DFT results

1. a-SiO2 with an OH site density of 4.1 sites/nm², (cyclopentadienyl)tris(dimethylamido)hafnium adsorbed on a full inhibitor layer of 1,2,4-triazole (bound by triazole + OH* → C2H2N3* + H2O; 3.4 per nm²), surface cell area 1.45 nm²: r²SCAN+rVV10 (remark: not checked against measurements; one patch of a glass that a learned potential made; the slab has a lower form) adsorption energy for molecular (undissociated) adsorption, negative if favorable -0.91 eV
2. Si(001)-2×1 surface without adsorbates, band of the symmetric Si-H stretch of SiH2 bonded to Si (one mode per cell) at the reacting site after the step Si2H6(g) → Si2H5* + H* (at the two atoms of one dimer (bare Si and bare Ge)), 2.4 nm² surface cell: rev-vdW-DF2 (remark: not checked against measurements; the product may have lower forms) per-cell infrared absorption intensity for light polarized normal to the surface 8.0 km/mol
3. gas-phase reaction Mo(OtBu)4 → Mo(OtBu)3 + OtBu: ωB97M-V//PBE0-D3(BJ) (remark: not checked against measurements; a ground state's spin is unsure) BDE at 298 K 319.6 kJ mol⁻¹, Δ_rG (298 K, 1 bar) 259 kJ mol⁻¹, Δ_rG (500 K, 1 bar) 216 kJ mol⁻¹, Δ_rG (700 K, 1 bar) 173 kJ mol⁻¹
4. baddeleyite-type HfO2, Au at an interstitial site, total spin moment of 1 μB in the +2 charge state and 0 μB in the +1 charge state: HISS (remark: one charge is never the lowest (negative U); such values missed their lab check) vertical photoluminescence energy for electron capture at charge +2 1.98 eV, vertical photoionization energy for electron emission from charge state +1 5.82 eV
5. Ru(0001) (bare) versus SiOCH, represented by methylated amorphous SiO2 with 2.8 Si–CH3 and 1.4 OH per nm², initial uptake of tricarbonyl(1,3-cyclohexadiene)ruthenium after the inhibitor butylphosphonic acid (100 Pa; a layer with a one-molecule gap in each cell wherever it stays, which leaves SiOCH with none), partial pressure of the precursor: 10 Pa: transition-state theory on rev-vdW-DF2//r²SCAN+rVV10 (no better than guessing on published processes) (remark: this method missed its lab check on sticking probabilities; first steps on ideal surfaces, not a film's selectivity; one patch of a glass that a learned potential made; the limits are for a further step that takes 1 s or no time; the slab may have a lower form; this approach missed its lab check on selectivity; uptake on Ru(0001) is rough) lower estimate of log10 of the relative uptake rate, Ru(0001) vs. SiOCH, at T = 150 °C -18.4, lower estimate of log10 of the relative uptake rate, Ru(0001) vs. SiOCH, at T = 250 °C -15.2, upper bound for the uptake rate on Ru(0001) relative to that on SiOCH, as log10, at 150 °C -16.0, upper bound for the uptake rate on Ru(0001) relative to that on SiOCH, as log10, at 250 °C -13.4
6. interstitial O in amorphous InGaZnO4 (cooled at 3 K/ps), at a site where it rests at charge 0 as a peroxide ion, with O bonded to Ga at 1.98 Å, In at 2.13 Å, and O bonded to Zn at 2.01 Å, In at 2.23 Å, Fermi level at the conduction band minimum, against ½O2: DD-PBE0 (remark: a learned potential made the glass; not checked against measurements, and a related check on crystals missed; a single hole may be bound too weakly; one site in one model) E_form, charge state -1 0.05 eV
7. OH-functionalized 4H-SiC(0001) with one group on each top-layer Si atom, reaction O-H* + MoO2Cl2 → O-MoOCl2(OH)*, at a gas pressure of 10 Pa, in a 0.98 nm² simulation cell: transition-state theory on optB88-vdW//r²SCAN+rVV10 (remark: r2SCAN+rVV10 missed its lab check on sticking probabilities; a higher saddle may lie on the way; a lower path may exist; an unconfirmed saddle; on the hexagonally stacked one of this polytype's two terraces; with estimated vibrations) log k (base 10, k in s⁻¹) for the surface reaction from the adsorbed state at 250 °C -3.5
8. H-covered Si(110), reaction H* + H* → H2(g) (recombinative desorption) at two bonded surface atoms (Si-H and Ge-H), 1.25 nm² supercell: RPBE//r²SCAN+rVV10 (remark: not checked against measurements; other bonds change too; the surface rearranged as it relaxed) net reaction energy to the desorbed, separated products 1.37 eV, ΔE_rxn (adsorbed products, before desorption) 1.41 eV, desorption energy of the gas-phase product -0.04 eV